First-principles data

## (001) Hf4CoP surface (P4/mcc), CoP-terminated, with 4 Hf beneath
r²SCAN results
work function: 4.08 eV

## Zr2Co12P7 (P-6)
r²SCAN results
shortest Co–P distance: 2.11 Å
shortest Zr–P distance: 2.76 Å

## (101) AgCd2InSe4 surface (I-42m), terminated by a half layer of Ag, with Se beneath
r2SCAN+rVV10 results
surface energy per unit area: 0.51 J m⁻²

## (001) K3FeO4 surface (Pnma), K2O-terminated, with O beneath
r2SCAN+U results
local magnetic moment of the topmost Fe atoms: 2.33 μB

## wurtzite CdSe, Zr substitutional on Cd (Zr_{Cd})
DD-RSH-CAM results
remark: further charges may be stable
spectral width of the emission at T = 300 K (h⁺ capture, initial q = +1): 0.34 eV

## o-HfO2 (Pca2_1), Ti-Si pair (Ti_{Hf}–Si_{Hf})
PBE0 results
remark: Si_Hf–Ti_Hf(-4) may not be converged
ε(3−/4−) − Ev: 5.92 eV

## (0001) hexagonal TaSi2 surface, TaSi2-terminated, with TaSi2 beneath
r²SCAN results
surface energy per unit area: 2.51 J m⁻²

## scheelite-type KTcO4, native K interstitial (K_{i})
DD-RSH-CAM results
remark: further charges may be stable
ε(+/0) − Ev: 5.51 eV
Ec − ε(+/0): 1.60 eV

## Ca2AgBiS4 (Fmm2), Li on Ca's site
r2SCAN with HSE06 band edges results
remark: further charges may be stable
no. of unpaired e⁻ (charge 0): 1
no. of unpaired e⁻ (charge -1): 0.00

## Mg5(BO3)3F (Pnma), F monovacancy (V_{F}), in the growth limit that most favours this defect
r2SCAN with HSE06 band edges results
defect formation energy at mid-gap: 0.92 eV

## (01-12) Chevrel-type CdMo6S8 surface, S-terminated, with S and Mo beneath
r²SCAN results
outward displacement of the outermost S atoms relative to the slab centre: 0.12 Å

## rock-salt MgO, vacancy-mediated Cl diffusion on the O sublattice, +3 charge state
HSE06 results
remark: this method missed its lab check
3D migration barrier: 2.07 eV

## (011) Zr3Cr2Ga6 surface (Pmmn), Ga-terminated, with ZrGa beneath
r²SCAN results
work function: 4.50 eV

## Ba2GdCl7 (P21/c), (010) surface, ending in Cl over Ba
r2SCAN+rVV10 results
outward displacement of the outermost Cl atoms relative to the slab centre: -0.03 Å

## CdGaON (Pca2_1), Ga monovacancy (V_{Ga})
r2SCAN with HSE06 band edges results
spectral width of the emission at T = 300 K (h⁺ capture, initial q = +1): 0.42 eV

## (100) half-Heusler ScPtSb surface, Pt-terminated, with ScSb beneath, from the bulk band edges
HSE06 results
EA: 3.23 eV

## GdOI (P4/nmm)
r2SCAN+rVV10 results
magnitude of the Gd spin magnetic moment with spin-orbit coupling: 6.83 μB

## X2 phase Y2SiO5, Zr substitutional on Y (Zr_{Y}), Wyck. 8f, x/a = 0.14, y/b = 0.12, z/c = 0.84
r2SCAN with HSE06 band edges results
zero-phonon line for hole capture in charge state 0: 5.41 eV
reorganisation energy λ for hole capture by a centre of charge 0: 1.26 eV
avg. phonon energy (h⁺ capture at q = 0): 68 meV
Huang–Rhys factor (lower bound) for hole capture in the 0 charge state: 18.5
ΔEb (classical, nonradiative hole capture, q = 0): 3.42 eV
emission maximum assuming radiative hole capture by a center of charge 0: 4.15 eV

## NaReO4 (I41/a), (101) surface, ending in Na over O, from the bulk band edges
r²SCAN results
E_vac − E_VBM: 7.42 eV

## AuPS4 (P-1), S monovacancy (V_{S}), 2i site at (0.19, 0.77, 0.48)
HSE06 results
remark: From another starting structure this defect rearranged the whole cell, so a lower form exists, its energies are upper limits, and its levels may be wrong
ε(0/−) − Ev: 1.80 eV
Ec − ε(0/−): 0.06 eV

## SrCuSb (P6_3/mmc), Sb monovacancy (V_{Sb})
r2SCAN+rVV10 with HSE06 band edges results
remark: further charges may be stable
ε(+/0) − Ev: 0.37 eV
Ec − ε(+/0): 0.03 eV

## wurtzite AlN, Zn-Ga pair (Zn_{Al}–Ga_{Al})
r²SCAN results
complex binding energy for Ga_{Al}^{0} + Zn_{Al}^{+} → (Ga_{Al}-Zn_{Al})^{+} (> 0 is attractive): 0.03 eV
complex binding energy for Ga_{Al}^{0} + Zn_{Al}^{0} → (Ga_{Al}-Zn_{Al})^{0} (> 0 is attractive): 0.02 eV
complex binding energy for Ga_{Al}^{0} + Zn_{Al}^{-} → (Ga_{Al}-Zn_{Al})^{-} (> 0 is attractive): -0.02 eV

## HgP2 (P4_32_12), P monovacancy (V_{P}), 8b site (0.02, 0.02, 0.63)
r2SCAN with HSE06 band edges results
remark: further charges may be stable
luminescence band width at 300 K for capture of an electron by the defect with charge 0: 0.26 eV

## SrPtAs (P63/mmc), (10-10) surface, ending in As (out of PtAs) over Pt (out of PtAs) and 2 Sr
r²SCAN results
work function: 4.59 eV